DFT results

Within r²SCAN+rVV10 with HSE06 band edges, a H-site vacancy (V_H) in C₁₁H₁₀Cu₂I₂N₂S (P1̄, No. 2) (lattice site 2i, frac. coords [0.02, 0.3, 0.03]) (remark: further charges may be stable) is found to have a number of unpaired electrons in the 0 charge state of 1 and a number of unpaired electrons in the -1 charge state of 0.00.
Within r²SCAN+rVV10, a neutral Rb-site vacancy (V_Rb) in Rb₃BAs₂ (C2/c, No. 15) (Wyckoff position 4e at (0, 0.15, 0.25), Rb-rich limit) is found to have a formation energy E_f of 2.20 eV.